DFT results

formula	space group	functional	result	experimental value
Sr₂WN₃	P-1	DFT-HSE06	calculated E_g (direct) 1.75 eV; calculated fundamental gap including spin–orbit effects 1.72 eV; calculated lowest direct energy gap with spin–orbit effects 1.76 eV	-
jadarite NaLiHSiB₃O₈	-	DFT-r2SCAN	calculated E_g (direct) 6.02 eV	-
RbBBr₄	Pmn2₁	DFT-HSE06	calculated E_g (direct) 6.05 eV; calculated fundamental gap including spin–orbit effects 5.85 eV	-
Rb₃KZn₂Pb₂	Pm	DFT-HSE06	calculated E_g (direct) 0.67 eV; calculated fundamental gap including spin–orbit effects 0.48 eV; calculated lowest direct energy gap with spin–orbit effects 0.77 eV	-
ZnIr2S4	Fd-3m	GW (G₀W₀@r2SCAN)	calculated E_g (direct) 1.83 eV; QP weight at the VBM 0.76; QP weight at the CBM 0.78; calculated fundamental gap including spin–orbit effects 1.87 eV; calculated lowest direct energy gap with spin–orbit effects 1.87 eV	-
Ra3V2S8	R-3m	DFT-HSE06	calculated E_g (direct) 2.43 eV; calculated fundamental gap including spin–orbit effects 2.25 eV; calculated lowest direct energy gap with spin–orbit effects 2.43 eV	-
perovskite-type copper(II) tantalate	Pmmm	DFT-HSE06	calculated E_g (direct) 3.39 eV; calculated fundamental gap including spin–orbit effects 3.14 eV	CuTa2O6 (phase not stated): band gap = 2.4 eV (approximate)
BeAl2Po4	I-4	DFT-HSE06	calculated E_g (direct) 1.61 eV; calculated fundamental gap including spin–orbit effects 0.75 eV; calculated lowest direct energy gap with spin–orbit effects 0.75 eV	-
RbMn₃AlO₈	Cm	DFT-HSE06	calculated E_g (direct) 3.26 eV	-
LiBa3Ru2O9	Cmcm	DFT-HSE06	calculated E_g (direct) 0.70 eV	-
C₉H₁₈B₁₀	P-1	DFT-HSE06	calculated E_g (direct) 4.51 eV; calculated fundamental gap including spin–orbit effects 4.49 eV	-
Cs2KCmF6	P-1	DFT-HSE06	calculated E_g (direct) 6.03 eV; calculated fundamental gap including spin–orbit effects 5.31 eV	-